When a C atom (in C3H7Cl2Si; bonded to 2 H and 2 C) of the adsorbed product of the step N-H* + Si(nPr)Cl3 → N-Si(nPr)Cl2* + HCl on β-Si3N4(0001) with 6.0 NH2 and 6.0 NH per nm² (coverage 0.67 per nm²) is calculated with PBEsol ΔSCF on r2SCAN+rVV10 geometries (remark: not checked against measurements; the product may have lower forms), the core-level C 1s binding-energy shift (relative to C bonded to 2 H and 2 C in gaseous Si(nPr)Cl3) is -1.95 eV.

When a C atom (in C9H24HfN3; bonded to 3 H and N; one of 3 alike) of the adsorbed product of the step O-H* + Hf(NEtMe)4 → O-Hf(NEtMe)3* + HNEtMe on hydroxylated α-cristobalite SiO2(101) (single silanols, 4.9 OH/nm²) (adsorption density 0.61 nm⁻²) is calculated with HSE06 ΔSCF on r2SCAN+rVV10 geometries (remark: not checked against measurements; the product may have lower forms), the change in C 1s binding energy from its value for C bonded to 3 H and one N in tetrakis(ethylmethylamido)hafnium(IV) vapour is -0.18 eV.